{"compound": "In6P2As2BiSb", "space_group": "C2, #5", "method": "revPBE+D3", "remark": "doubtful: it includes the strain energy of another functional's geometry", "ΔH_mix relative to In3PAsSb (Imm2) and In3PAsBi (Imm2) [meV atom⁻¹]": 0.736}